Crystal & Symmetry & observed & Theory & G_iso [GPa] & E_iso [GPa] & Isotropic Poisson's ratio & Second-order elastic constant C11 [GPa] & Second-order elastic constant C12 [GPa] & Second-order elastic constant C13 [GPa] \\
\hline
rhombohedral Sb & R-3m & shear modulus = 19.8 GPa, Young's modulus = 75.8 GPa, Poisson's ratio = 0.33 (293 K), C11 = 101.3 GPa (single crystal, 295 K), C12 = 32.2 GPa (α-As type), C13 = 29.2 GPa (single crystal, 295 K) & HSE06+D3 & 39.2 & 93.5 & 0.192 & 121 & 25.7 & 29.9 \\